Co$_{2}$FeTi in Fm$\bar{3}$m, #225 by EAM (force field) => G$_{VRH}$ 54.85 GPa, Young's modulus E in the Hill approximation 148.6 GPa, highest Γ-point phonon frequency of the simulation cell 319.7 cm⁻¹, Poisson's ratio (Hill) 0.354, speed of sound (longitudinal, polycrystalline) 5.759 km s⁻¹, aggregate shear-wave velocity V$_{S}$ 2.736 km s⁻¹
SnSi$_{3}$CGe$_{3}$ in Cm, #8 by PET-MAD-S 1.6 (machine-learned potential) => G$_{VRH}$ 56.25 GPa, Young's modulus E in the Hill approximation 138.7 GPa, Poisson's ratio (Hill) 0.233, Vickers hardness H$_{V}$ from an empirical formula 8.494 GPa, speed of sound (longitudinal, polycrystalline) 5.945 km s⁻¹, aggregate shear-wave velocity V$_{S}$ 3.507 km s⁻¹